First-principles data

1. Si (silicon), Te_Si, neutral: PBEsol (remark: rough, as its electronic state depends on the k-points; sensitive to a small gap between the defect's levels) stretching force constant between Te and Si (the 4 nearest Si) 3.6 eV/Å²